1. bare Cu(111), ordered monolayer of the phosphonic acid C2H7O3P (R-PO(OH)2 → RPO3H* + ½ H2, R = ethyl), 3.64 molecules per nm², 1 per cell: rev-vdW-DF2 (remark: this kind of calculation missed its lab check; such changes were mostly too negative) work function shift relative to the uncoated surface -1.02 eV